wurtzite GaN (P63mc), Fe on Ga's site next to Mg on Ga's site, charge 0, spin 2, about Cs symmetry, nucleus: Ga with 4 N at 1.93 to 1.96 Å, 3.2 Å from the atom with the most spin, mean of 2 alike by DD-PBE0 on HSE06 geometries => C_Q(⁶⁹Ga) 10.5 MHz, Voronoi spin population of the atom 0.017 electrons
beta-gallium oxide (C2/m), complex formed by a lithium atom occupying a gallium lattice site and a beryllium atom occupying a gallium lattice site, charge 0, spin 1/2, on the Ga site with 4 O at a mean 1.84 Å and the Ga site with 4 O at a mean 1.84 Å, about C1 symmetry, nucleus: Ga with 4 O at 1.82 to 1.86 Å, 3.14 Å from the atom with the most spin by r²SCAN on HSE06 geometries => C_Q(⁶⁹Ga) 18.3 MHz, Voronoi spin population of the atom -0.004 electrons